First-principles data

Formula & Space group & Case & Theory & Remark & Calculated smallest direct gap [eV] \\
\hline
MgHg4Se5 & I-4m2 & (100) surface, 4.3 Å film & N12-SX & - & 1.992 \\
barium indium telluride BaIn$_2$Te$_4$ & #125 & (100) facet, 12.7 Å film & HSE12 & - & 2.281 \\
Mg2Zn3Se2Te3 & R3m & - & HSE06 & - & 1.607 \\
GeS$_2$Se$_4$Sn$_2$ & #12 & 2D sheet, 2 layers & HSE06+D3 & doubtful: differences from other cells or methods may come from unequal k-meshes, smearings or other settings & 1.235 \\